crystal, symmetry, theory, remark, result
orthorhombic O₈Ti₃W, No. 21, PBEsol, "doubtful: the average over energy may be far from the value at the Fermi level itself, and can even change the other way", DOS near EF (about ±0.4 eV) 0.507 states/eV per atom; spin polarization ratio near the Fermi energy 35.46 %
monoclinic tantalum(IV) telluride, No. 12, LDA, -, DOS near EF (about ±0.2 eV) 0.363 states/eV per atom
CaPbZr2O6, P4mm, SevenNet-l3i5 (machine-learned potential), -, frequency of the lowest Γ-point optical mode (negative values denote imaginary frequencies) -40.06 cm⁻¹
tetragonal H₄Li₂Ni, No. 139, r²SCAN, -, compression modulus 34 GPa